ε-InSe (P-6m2) by HSE06+SOC → intrinsic Seebeck coefficient along the c axis at 900 K -14 μV K⁻¹
Ba₂MnO₈P₂ (P2₁/c), T/K = 300 by r2SCAN+U → heat-carrier mean free path (median) 7.7 nm, median heat-carrier lifetime 4.1 ps
B₂CoFe₂ (P4/mbm) by r2SCAN+SOC → Fe orbital moment for magnetization along the c axis 0.042 Bohr magnetons, B orbital moment for magnetization along the c axis -0.002 Bohr magnetons, orbital contribution to the Fe magnetic moment with spins oriented along the a axis 0.036 Bohr magnetons, orbital contribution to the B magnetic moment with spins oriented along the a axis -0.003 Bohr magnetons
Cu₂Se₄W (P-42m) by r2SCAN+rVV10 and r2SCAN → m* (hole polaron) 1.1 m0
AlInSe₄Zn (I-4) by r2SCAN+rVV10 and r2SCAN → m* (hole polaron) 0.86 m0
HfLi₃Se₆V₂ (C2/m) by r2SCAN shifted to the HSE06 gap → index of refraction at 589 nm along a principal axis tilted 30° from a 2.64, refractive index n for 589 nm light polarised at 30° to the c axis 2.72, refractive index at 589 nm in a direction 28° from the b axis 3.14
Ca4Ag2AuZn (R-3m), 197Au Mössbauer spectrum by DFT-r2SCAN → Au Mössbauer ΔEQ 0.19 mm/s, principal EFG component Vzz at the Au site 1.80 ×10²¹ V/m², asymmetry parameter η of the Au EFG tensor 0.00
TiNb₃O₆ (11-20) (R-3) on PbTe (100) (Fm-3m) by r2SCAN+rVV10 with HSE06 band edges (remark: this method missed its lab check) → CBO (film relative to the substrate) 0.29 eV
AgBa₃O₆Pd (R-3c) by DFT-HSE06 → computed bandgap 0.65 eV
Cu₂MgS₄Si (I-42m), point defect Mn_Mg, growth conditions giving the lowest defect formation energy by r2SCAN with HSE06 band edges → defect formation energy E^f for a mid-gap Fermi level -0.01 eV
Ba₂LaO₆Ta (C2/m), point defect Y_Ba, growth conditions giving the lowest defect formation energy by r2SCAN with HSE06 band edges (remark: further charges may be stable) → defect formation energy at the valence band maximum (q = +1) -1.77 eV, defect formation energy at the valence band maximum (q = 0) 2.90 eV, defect formation energy at the valence band maximum (q = -1) 8.52 eV
ScAu2Al (P63/mmc), 197Au Mössbauer spectrum by DFT-r2SCAN → Au Mössbauer ΔEQ -0.08 mm/s, principal EFG component Vzz at the Au site -0.72 ×10²¹ V/m², asymmetry parameter η of the Au EFG tensor 0.00
Fe2RhIr (P4/mmm) by DFT-r2SCAN → principal EFG component Vzz at the Ir site 0.88 ×10²¹ V/m², asymmetry parameter η of the Ir EFG tensor 0.00
MnN₂Sr (P2₁/c) by r2SCAN shifted to the HSE06 gap → refractive index at 589 nm 2.61
Ba₂F₁₄Fe₂Zn (Pc) by r2SCAN+U → net magnetic moment μ 0.42 μ_B/atom
Au₂GeSiY₂ (P-6m2) by DFT-r2SCAN → principal EFG component Vzz at the Ge site -2.32 ×10²¹ V/m², magnitude of CQ(Ge) 11.0 MHz, highest Ge NQR frequency 1.84 MHz